- Sn₃S₅Se (space group P31m), +1.5% (0001) biaxial strain: TASK calculated smallest direct gap 2.122 eV
- Na₂Li₂SnO₄ (space group C2/m), -1.5% [100] uniaxial strain: CAM-B3LYP calculated smallest direct gap 6.922 eV